DFT results

We ran DFT-HSE06 on hcp aluminum [P6_3/mmc] (under uniaxial strain of -0.8% in the [0001] direction) and found that its calculated electronic band gap is 0.0 eV. Experiment gives unstrained Al (phase not stated) a band gap of 0 eV (a metal, no gap).
We ran sX-LDA on CdHgSeTe [Pm] and found that its calculated electronic band gap is 0.3 eV.
When Ba2ScAuO4 [P4/mmm] is calculated with DFT-HSE06, the calculated electronic band gap is 3.1 eV.
When TaNbWSi6 [Fmm2] is calculated with DFT (LDA), the calculated electronic band gap is 0.0 eV.
When NbMo2 [P4/nmm] is calculated with HISS, the calculated electronic band gap is 0.0 eV.
We ran AM05 on RbCsHgTe [F-43m] and found that its calculated electronic band gap is 2.1 eV.
We ran DFT-HSE06 on TaIr2Cu [I4/mmm] ((001) in-plane biaxial strain of +1.6%, no out-of-plane cell relaxation) and found that its calculated electronic band gap is 0.0 eV.
We ran vdW-DF2 on manganese titanate-I and found that its calculated electronic band gap is 1.5 eV.
We ran r2SCANh on MgGa2S3Se [P1] (fixed CdGa2S3Se cell) and found that its calculated electronic band gap is 3.6 eV.
We ran DFT-HSE06 on GdIr2Ga2 [I4/mmm] (ε = +2% along [001], all other strain components zero) and found that its calculated electronic band gap is 0.0 eV.
When Sr2Mg3O5 [Immm] (under uniaxial strain of +1.6% in the [001] direction) is calculated with r2SCAN+D3(BJ)-ATM, the calculated electronic band gap is 2.4 eV.
We ran DFT-HSE06 on AcAgOS [P4/nmm] and found that its calculated electronic band gap is 2.2 eV.
When ZrTa2Al4 [I4/mmm] is calculated with DFT-HSE06, the calculated electronic band gap is 0.0 eV.
We ran vdW-DF-cx on ordered Hf0.5Zr1.5Cu [P4mm] and found that its calculated electronic band gap is 0.0 eV.
When InSb3SeTe5 [R3m] (fixed BiSb3SeTe5 cell) is calculated with optB88-vdW, the calculated electronic band gap is 0.2 eV.
We ran AM05 on ordered Si0.5Ge0.5 [P2_1] and found that its calculated electronic band gap is 0.8 eV. As measured, Si0.5Ge0.5 (alloy, amorphous) has an optical gap of 1.45 eV (film, hydrogenated a-Si,Ge:H, about 50 at.% Ge, glow discharge, Tauc plot).